First-principles data

the reaction Ru(dmbd)(CO)3* → Ru(dmbd)(CO)2* + CO* on Ru(0001) (dmbd: 2,3-dimethylbutadiene) was studied in rev-vdW-DF2 (remark: this method missed its lab check), where its saddle-point energy with respect to the gaseous reactant equals -3.56 eV.
the reaction Si2H6* → 2 SiH3* on Mo(110) precovered with 10.7 F per nm² (1.12 nm² cell) was studied in RPBE//rev-vdW-DF2 (remark: the layer has a lower arrangement that the search missed; any barrier to entering the layer is left out; only an estimate, as no saddle converged; further bonds break past the saddle), where its saddle-point energy with respect to the gaseous reactant equals 1.09 eV.